Calculated properties

Cd2HgS2Te [Imm2], neutral sulfur on the tellurium site (STe), 30-atom cell, from the pure elements | PBEsol+D3(BJ) (remark: doubtful: it includes the strain energy of another functional's geometry) | defect formation enthalpy ΔH_f: -0.46 eV